When the point defect Y_Ca in Ca2LaAgF8 [I4/mmm] (1-in-4 replacement) is calculated with HSE06 (remark: doubtful: it includes the strain energy of another functional's geometry), the substitution energy is 1.10 eV. When the point defect Na_Ta in A15 Ta3Sn (1-in-24 replacement) is calculated with r2SCAN+SOC (remark: doubtful: it includes the strain energy of another functional's geometry), the substitution energy is 2.28 eV.